Calculated properties

hexagonal Lu(0001)/cubic Gd₂O₃(110) was studied in r²SCAN+rVV10 (remark: this method failed a lab check: work of separation), where its work of separation equals 1.97 J/m².